Simulation summary

wurtzite GaN (P63mc), Ga on N's site, charge 0, spin 1, about C3v symmetry, nucleus: Ga with 3 N at 1.96 to 1.97 Å and 1 Ga at 2.22 Å, 2.22 Å from the atom with the most spin / PBEsol on HSE06 geometries / quadrupole coupling eQVzz/h of ⁶⁹Ga -21.4 MHz / net spin on the atom (in its Voronoi cell) 0.012 electrons